Computed values

La₂FeZrS₆ (lanthanum iron zirconium sulfide) (No. 225), on the lattice of La2FeTiS6; DFT (PBEsol); calculated band gap 0.0 eV